Simulation summary

compound; case; method; remark; core-level Ru 3d5/2 binding energy (from the Fermi level, calibrated to one measured line) [eV]; core-level Ru 3d5/2 binding-energy shift (relative to the substrate's own line) [eV]
pristine ruthenium (0001) substrate; "surface Ru atom (bonded to 9 Ru, and to Se of the adsorbate; level with the adsorbate-free surface's top heavy atom) beside intact adsorbed H2Se, 0.99 nm⁻² coverage"; RPBE ΔSCF on r²SCAN+rVV10 geometries; "its lab check passed, but had no case like this; at best metastable, as a reacted form is lower"; 279.73; -0.27